First-principles data

## cleavage of iodine from surface-bound SiBr₂I, with SiBr₂ and I both staying adsorbed, on TaSi₂(101̄2) terminated by silicon
harmonic transition-state theory on RPBE//rev-vdW-DF2 results
remark: the surface itself rearranges
lg(k_rev/s⁻¹) at 300 °C, site-normalised, unit coverages: 10.5

## dissociation of adsorbed NH₂NH into adsorbed NHNH and H on Mo(321)
r²SCAN+rVV10//rev-vdW-DF2 results
remark: the same calculation in rev-vdW-DF2 missed its lab check
Ea from the adsorbed reactant: 0.83 eV